Within r2SCAN, TiNb6Rh2 [C2/m, no. 12] is found to have an interband ε2 (0.5 eV) of 140, an interband ε2 (0.75 eV) of 100, an interband ε2 (1 eV) of 68, an interband ε2 (1.25 eV) of 56, an interband ε2 (1.5 eV) of 47 and an interband ε2 (2 eV) of 31.
Within r2SCAN+rVV10, Y3Se2S2 [C2/m, no. 12] is found to have a formation energy of -2.30 eV/atom.
Within r2SCAN, NbVAs2 [Pnma, no. 62] is found to have a plasma frequency of 0.75 eV, a rms Fermi velocity of 1.91 ×10⁵ m/s, a resistivity times mean free path of 196 ×10⁻¹⁶ Ω m², a lowest plasma frequency of 0.62 eV, a highest plasma frequency of 0.86 eV and a resistivity times mean free path along best axis of 156 ×10⁻¹⁶ Ω m².
Rb8HBr3Cl4 [R-3m, no. 166] was studied in r2SCAN, where its r2SCAN gap without the coupling equals 3.72 eV.
NaPd3Si2 [Imm2, no. 44] was studied in r2SCAN (remark: metallic, and in good metals electrons carry most of the heat), where its electronic thermal conductivity by Wiedemann Franz at 300 K equals 26 W/(m K), its bulk over shear modulus equals 2.24, its longitudinal sound speed equals 5.22 km/s, its transverse sound speed equals 2.76 km/s, its mean sound speed equals 3.09 km/s, its Debye temperature equals 362 K and its minimum lattice thermal conductivity equals 0.93 W/(m K).
Within r2SCAN, Y2TiIr4P3 [P-4m2, no. 115] is found to have a mean Bader charge (Y) of 1.79 e, a mean Bader charge (Ti) of 1.41 e, a mean Bader charge (Ir) of -0.95 e and a mean Bader charge (P) of -0.39 e.
Within r2SCAN, NiRhB [Fdd2, no. 43] is found to have an interband ε2 (0.5 eV) of 90, an interband ε2 (0.75 eV) of 57, an interband ε2 (1 eV) of 38, an interband ε2 (1.25 eV) of 29, an interband ε2 (1.5 eV) of 22 and an interband ε2 (2 eV) of 18.
Within r2SCAN, Y3Mg3Pd2Ag [P-62m] is found to have a colour CIELAB (L*) of 83, a colour CIELAB (a*) of -1, a colour CIELAB (b*) of 9 and a colour CIELAB (C*) of 9.
Within r2SCAN+rVV10, Li3Y2PuTe6 [C2/m, no. 12] is found to have a distance to the next valence band of its spin of 0.07 eV.
ScNbZn17 [R3m, no. 160] was studied in r2SCAN, where its states at the Fermi level per eV per atom of its element (Sc 3d) equals 0.91, its states at the Fermi level per eV per atom of its element (Nb 4d) equals 1.49 and its states at the Fermi level per eV per atom of its element (Zn 3d) equals 0.006.
Within r2SCAN, Fe2PdPt4Cu [P4mm, no. 99] is found to have an electrons per atom (filled shells, Cu 3d) of 9.7 and a band centre from the Fermi level (filled shells, Cu 3d) of -2.39 eV.
Mg5Pd3Ag [P6_3/mcm, no. 193] was studied in r2SCAN, where its plasma frequency equals 6.41 eV, its rms Fermi velocity equals 8.98 ×10⁵ m/s, its resistivity times mean free path equals 11.3 ×10⁻¹⁶ Ω m², its lowest plasma frequency equals 6.11 eV, its highest plasma frequency equals 6.56 eV and its resistivity times mean free path along best axis equals 11.1 ×10⁻¹⁶ Ω m².
Ta2NbPt3 [Pmma, no. 51] was studied in r2SCAN, where its states at Fermi level with spin-orbit coupling equals 0.47 per eV per atom and its cohesive energy with spin-orbit coupling equals 6.83 eV/atom.
Zr4SiN2 [Cmcm] was studied in r2SCAN, where its permittivity at 633 nm (ε1) equals -0.27 and its permittivity at 633 nm (ε2) equals 20.
Within r2SCAN, Zr4TaIn3 [I4/mmm, no. 139] is found to have an electrons per atom (filled shells, In 5p) of 2.3 and a band centre from the Fermi level (filled shells, In 5p) of -2.47 eV.
Within r2SCAN, U2RuGa8 [P4/mmm, no. 123] is found to have a reflectance (450 nm) of 55 %, a reflectance (550 nm) of 55 %, a reflectance (633 nm) of 55 % and a reflectance (650 nm) of 55 %.
Within r2SCAN, Ba3Au4 [Immm, no. 71] is found to have a wavelength (dip in reflectance) of 550 nm and a reflectance (dip in reflectance) of 36 %.
CaAu8 [I4/mmm] was studied in r2SCAN, where its nearest neighbours (Au–Au) equals 2.87 Å and its nearest neighbours (Ca–Au) equals 2.93 Å.
Cs3Sc3TiS8 [R-3m, no. 166] was studied in r2SCAN+rVV10, where its calculated least direct gap equals 1.22 eV.
Within HSE06, Tl2CuZnF6 [I4/mmm, no. 139] is found to have a sizes of the largest moments within atomic spheres (Cu) of 0.82 μB.
ZrAgInSn [Pmmm] was studied in r2SCAN, where its states at Fermi level with spin-orbit coupling equals 0.35 per eV per atom.
Ca3Pt9GeB2 [P-3m1, no. 164] was studied in r2SCAN, where its unscreened plasma energy of free electrons equals 3.60 eV, its least unscreened plasma energy over polarisations equals 3.48 eV, its lowest plasmon equals 12.61 eV, its sunlight absorbed by an opaque piece equals 43 %, its daylight through a 10 nm film equals 19 % and its width of hyperbolic range equals 0.00 eV.
Within r2SCAN, La5CoRh [P2_1/m, no. 11] is found to have a field gradient Vzz (Co) of -7.93 ×10²¹ V/m², a field gradient's asymmetry (Co) of 0.28, a quadrupole coupling size (Co) of 80.6 MHz, a highest NQR line (Co) of 17.1 MHz, a field gradient Vzz (Rh) of -15.7 ×10²¹ V/m² and a field gradient's asymmetry (Rh) of 0.13.
Within r2SCAN+U, Ti2VO5 [C2/c] is found to have an elastic constant (C11) of 309 GPa, an elastic constant (C12) of 137 GPa, an elastic constant (C13) of 152 GPa, an elastic constant (C22) of 283 GPa, an elastic constant (C23) of 111 GPa and an elastic constant (C33) of 316 GPa.
C5H4O2S3 [P2_1/c, no. 14] was studied in r2SCAN+rVV10, where its electron mass (at 13° from a) equals 1.8 m_e and its electron mass (at 13° from the normal to the ab plane) equals 4.1 m_e.
Mg2IrZn2 [C2/c, no. 15] was studied in r2SCAN, where its formation energy equals -0.29 eV/atom.
2H-MoS2 [P63/mmc] was studied in HSE06, where its calculated band gap equals 1.47 eV.
Within r2SCAN, LaMgCu2 [Pmmn, no. 59] is found to have a width of hyperbolic range of 0.00 eV and a mean interband ε2 from 800 to 2500 nm of 36.
HgTlAt [P4/nmm, no. 129] was studied in r2SCAN, where its r2SCAN gap without the coupling equals 0.78 eV.
Within r2SCAN, ZrMnSb2 [P-3m1, no. 164] is found to have a permittivity at 633 nm (ε1) of 5.2 and a permittivity at 633 nm (ε2) of 16.
ScSn [I4_1/amd, no. 141] was studied in r2SCAN, where its absorption of a small sphere in water (400 to 700 nm) equals 10 μm²/μm³ and its absorption of a small sphere in water (700 to 1350 nm) equals 4.4 μm²/μm³.
Within r2SCAN, LaRhAl [Pnma, no. 62] is found to have a states at the Fermi level per eV per atom of its element (La 5d) of 0.69, a states at the Fermi level per eV per atom of its element (La 4f) of 0.080, a states at the Fermi level per eV per atom of its element (Rh 4d) of 0.33 and a states at the Fermi level per eV per atom of its element (Al 3p) of 0.50.